Task: estimate the r²SCAN+rVV10 result for Cu(111) slab, initially bare, with F surface coverage of 6.1 atoms per square nanometre (0.66 nm² surface cell).
Answer: number of cleaved back bonds in the supercell 0.0

Task: estimate the r²SCAN+rVV10 result for the initially bare surface of amorphous HfO2 with sulfur replacing 5.0 oxygen atoms per square nanometer (1.20 nm² surface cell) (remark: a rebuilt layer, which a real surface needn't reach; one patch of a glass that a learned potential made).
Answer: number of cleaved back bonds in the supercell 3

Task: estimate the r²SCAN+rVV10 result for (10-10)-oriented β-phase Si3N4 with 3 F in place of each of 2.3 N atoms per nm² of its originally bare surface (1.32 nm² surface cell) (remark: a rebuilt layer, which a real surface needn't reach).
Answer: number of cleaved back bonds in the supercell 3

Q: What does r²SCAN+rVV10 give for initially bare Mo(100), after adsorbing 1.3 Cl per nm² (0.79 nm² cell) (remark: a rebuilt layer, which a real surface needn't reach; r2SCAN+rVV10's magnetism here may be an artefact)?
A: The number of cleaved back bonds in the supercell is 2.